{"compound": "LaSr2SbO6", "space_group": "P2_1/c", "system": "n-type conduction", "method": "HSE06 + spin-orbit coupling", "thermoelectric power at 900 K and a carrier density of 1e+18 cm⁻³ [uV/K]": -658, "thermoelectric power at 900 K and a carrier density of 1e+19 cm⁻³ [uV/K]": -460, "thermoelectric power at 900 K and a carrier density of 1e+20 cm⁻³ [uV/K]": -271, "thermoelectric power at 900 K and a carrier density of 1e+21 cm⁻³ [uV/K]": -120}